Computed values

| formula | symmetry | system | theory | remark | surface energy [J/m2] |
|---|---|---|---|---|---|
| BaAg2F4(0 1 2) | Pnma | - | r2SCAN meta-GGA | - | 0.43 |
| Ti2TaC(2 0 1) | C2/m | - | r2SCAN meta-GGA | perhaps lowered by a distortion | 2.15 |
| BiGaO3(1 0 1) | Pcca | - | r2SCAN+rVV10 | - | 0.90 |
| AgAlCl4 | I-4 | (100) surface | r2SCAN+rVV10 | - | 0.18 |
| CaCe2ThN4(0 0 1) | I4/mmm | - | r2SCAN meta-GGA | - | 0.87 |
| Tc2Fe3Ga3 | Immm | (114) surface | r2SCAN meta-GGA | - | 1.41 |
| Nb3Mo13(10-14) | R-3m | - | r2SCAN meta-GGA | - | 3.07 |
| Cu2HgSiTe2Se2(1 1 3) | Fmm2 | - | r2SCAN meta-GGA | - | 0.33 |
| KDyCdTe3(0 1 0) | Cmcm | - | r2SCAN+rVV10 | - | 0.27 |
| Sr14Sn3As12(10-11) | R3 | - | r2SCAN+rVV10 | - | 0.82 |
| ScWC2 | I41/amd | (100) surface | r2SCAN meta-GGA | - | 1.33 |
| TiW8 | I4/mmm | (110) surface | r2SCAN meta-GGA | - | 3.39 |
| BaCaTi2O6(0 0 1) | P4/mmm | - | r2SCAN meta-GGA | - | 1.08 |
| Zn3Mo2O9(1 0 1) | P21/m | - | r2SCAN meta-GGA | - | 0.44 |
| Nb2CuAl3(2 2 1) | P4332 | - | r2SCAN meta-GGA | - | 2.32 |
| Mg2IrAl(1 1 1) | F-43m | - | r2SCAN meta-GGA | - | 1.01 |